Simulation summary

Formula, Space group, Functional, 300 K resistivity of 8-nm-wide square nanowires calculated with the r²SCAN functional [micro-ohm cm]
tetragonal CaPd5Ge, P4/mmm, r2SCAN, 20.5
orthorhombic Sr3Mg7Ga4, Immm, r2SCAN, 48.7
tetragonal PdAu, I4_1/amd, r2SCAN, 29.1
epsilon-Ag3Sn, -, r2SCAN, 20.2
monoclinic Ca2Au7Al3, P2/m, r2SCAN, 30.8
In2S, P-3m1, r2SCAN, 61.7
hexagonal LaAg2Zn3, P6/mmm, r2SCAN, 34.7
cubic Pr12Ni6Ge, Im-3, r2SCAN, 277.4